According to r²SCAN on r²SCAN+rVV10 geometries, a vacuum-separated HfO2 (001) slab containing 6 cation planes and constructed from the non-centrosymmetric orthorhombic structure (space group Pca2_1) (polar axis c, with 1 NH3 taken up on each face per 26 Å² cell, faces named by its polarization as cut) (remark: not checked against measurements) has a total energy of the corresponding bulk phase relative to the bulk m-phase (P21/c) of 61.7 meV per cation.